Calculated properties

compound  space group  theory  result
lutetium cobalt oxide (LuCoO2)  #166  r2SCAN+U  distance to the convex hull 227 meV per atom; calculated density 7.51 g/cm³
Y3Au4Ga7  C2/m  r²SCAN  Y 4d electron count per atom (filled states) 2.1; occupied Y 4d band centre relative to E_F -2.67 eV; Au 5d electron count per atom (filled states) 9.5; occupied Au 5d band centre relative to E_F -5.52 eV; Ga 4s electron count per atom (filled states) 1.2; occupied Ga 4s band centre relative to E_F -6.75 eV